When a neutral phosphorus-on-gallium antisite (P_Ga) (site 1 of 2) in BGaP2 in P3m1, #156 (32-atom cell, from the pure elements) is calculated with r²SCAN, the ΔEf is 2.36 eV.
We ran SevenNet-0 (machine-learned potential) on a neutral Tl-on-Bi antisite (site 2 of 3) in Cs4TlBi3 in Pmm2 (32-atom cell, from the pure elements) and found that its ΔEf is 0.58 eV.